crystal	symmetry	method	remark	ΔE_mix vs. Cm CdZn4S3Se2 and Cm CdZn4Te3Se2 [meV/atom]
Zn8Cd2Te5SSe4	Pm	PBE	doubtful: it includes the strain energy of another functional's geometry	-0.818